DFT results

gas-phase ion-pair formation e⁻ + Al(NMe2)3 → Al(NMe2)2⁺ + NMe2⁻ + e⁻ by B2GP-PLYP-D3(BJ)//ωB97X-D3(BJ) (remark: not checked against measurements) -> thermodynamic threshold energy at 0 K 9.71 eV
c-Si, Sn_{Si}-Fe_{i} associate, charge +1, spin 3/2, about C2v symmetry, nucleus: Si with 4 Si at 2.35 to 2.36 Å, 4.55 Å from the atom with the most spin, mean of 2 alike by r2SCAN on HSE06 geometries (remark: the isotropic part lacks core polarization) -> isotropic part of the ²⁹Si hyperfine tensor -3.44 MHz, anisotropic ²⁹Si hyperfine constant b (A∥ = a + 2b) -0.38 MHz